DFT results

With DD-PBE0 on HSE06 geometries, we obtain for substitutional W on the Hf site complexed with substitutional Mg on the Hf site in m-hafnium dioxide (charge -1, spin 1/2, about C1 symmetry, nucleus: O with 3 Hf at 2.15 to 2.26 Å and 1 W at 2.17 Å, 2.17 Å from the atom with the most spin) an a_iso(¹⁷O) of -2.23 MHz, an A_dip(¹⁷O) (A∥ = A_iso + 2A_dip) of -4.54 MHz, an eQV_zz/h at the ¹⁷O nucleus of -2.09 MHz and a site spin magnetisation (Voronoi-cell integration) of 0.037 electrons.
With DD-PBE0 on HSE06 geometries, we obtain for substitutional Rh on the Al site in alpha-aluminium oxide [No. 167] (charge +2, spin 1, about C1 symmetry, nucleus: O with 3 Al at 1.90 to 2.08 Å and 1 Rh at 1.95 Å, 1.95 Å from the atom with the most spin) an a_iso(¹⁷O) of -3.66 MHz, an A_dip(¹⁷O) (A∥ = A_iso + 2A_dip) of -5.53 MHz, an eQV_zz/h at the ¹⁷O nucleus of -5.21 MHz and a site spin magnetisation (Voronoi-cell integration) of 0.044 electrons.
Calculations on substitutional W on the Hf site complexed with substitutional La on the Zr site in hafnium zirconate [No. 7] (polar orthorhombic phase, Hf and Zr in alternate (001) planes, charge -1, spin 1, about C1 symmetry, nucleus: O with 1 W at 2.10 Å, 2 Zr at 2.15 to 2.32 Å and 1 Hf at 2.21 Å, 2.1 Å from the atom with the most spin) with hybrid DFT (HSE06) yield an a_iso(¹⁷O) of 1.20 MHz, an A_dip(¹⁷O) (A∥ = A_iso + 2A_dip) of 1.87 MHz, an eQV_zz/h at the ¹⁷O nucleus of -1.64 MHz, a quadrupolar asymmetry parameter η_Q of 0.87, a site spin magnetisation (Voronoi-cell integration) of 0.058 electrons and a p-orbital spin population in the atom's PAW sphere of 0.012 electrons.
With PBEsol on HSE06 geometries, we obtain for C on O's site next to Sn on Ga's site in beta-Ga2O3 [C2/m] (charge 0, spin 1/2, on the Ga site with 6 O at a mean 2.00 Å and the O site with 3 Ga at a mean 1.87 Å, about Cs symmetry, nucleus: O with 4 Ga at 1.89 to 2.09 Å, 2.98 Å from the atom with the most spin, mean of 2 alike) (remark: this charge is never the stable one) an a_iso(¹⁷O) of -4.35 MHz, an A_dip(¹⁷O) (A∥ = A_iso + 2A_dip) of -1.47 MHz, an eQV_zz/h at the ¹⁷O nucleus of -1.61 MHz and a site spin magnetisation (Voronoi-cell integration) of 0.008 electrons.
With r2SCAN on HSE06 geometries, we obtain for substitutional Bi on the Zr site in baddeleyite (zirconium oxide) (charge 0, spin 1/2, about C1 symmetry, nucleus: O with 2 Zr at 2.05 to 2.14 Å and 1 Bi at 2.13 Å, 2.13 Å from the atom with the most spin) (remark: this charge is never the stable one; in a test radical the isotropic part was over 25% off the all-electron value) an a_iso(¹⁷O) of -47.2 MHz and an A_dip(¹⁷O) (A∥ = A_iso + 2A_dip) of -17.4 MHz.